[r2SCAN molecular dynamics] bare Si(100), with buckled dimers (p(2×2)), one impact of a neutral 50 eV Ar atom, incident at 55° from the normal, on a line that passes 1.52 Å from Si 0.7 Å below the top and 1.34 Å from Si 1.4 Å below the top, slab at 0 K (remark: one trajectory, not a mean): end-of-run kinetic energy of the non-escaping atoms at t = 363 fs = 6.01 eV, ΔE_pot at end of run (363 fs) = 14.43 eV, cumulative energy removed by heat-bath damping at the end of the run (t = 363 fs) = 9.28 eV
[r2SCAN molecular dynamics] bare m-HfO2(-111) surface, one impact of a neutral 25 eV O atom, incidence along the surface normal, lateral distance 0.80 Å to the O atom 1.2 Å below the top and 1.59 Å to the Hf atom 1.2 Å below the top, slab temperature 0 K (remark: one trajectory, not a mean): end-of-run kinetic energy of the non-escaping atoms at t = 258 fs = 10.01 eV, ΔE_pot at end of run (258 fs) = 9.70 eV, cumulative energy removed by heat-bath damping at the end of the run (t = 258 fs) = 5.48 eV
[r2SCAN molecular dynamics] NH2/NH-bearing β-Si3N4(0001) (6.0 and 6.0 per nm² respectively) after 6.0 exchanges per nm² of NH2 for Cl, one impact of a neutral 50 eV Ar atom, 0° incidence (along the normal), aimed 0.1 Å from the top Si atom, passing an Cl 1.7 Å above the top at 1.00 Å and an Si 0.1 Å below the top at 0.10 Å, slab temperature 0 K (remark: an atom too slow to escape was removed all the same; one trajectory, not a mean): end-of-run kinetic energy of the non-escaping atoms at t = 331 fs = 6.00 eV, ΔE_pot at end of run (331 fs) = 14.68 eV, cumulative energy removed by heat-bath damping at the end of the run (t = 331 fs) = 21.10 eV